Computed values

Calculations on the reaction EtOH → OEt* + H* (by O-H scission, opening one of the surface's Si-Si bonds; EtOH = ethanol) on Si(100) (2×1) reconstructed surface with every dimer atom capped by one H (1.18 nm² cell) with r²SCAN+rVV10 yield a final-state (FS) bond length of the new H–Si bond of 1.48 angstrom and a final-state (FS) bond length of the new O–Si bond of 1.65 angstrom.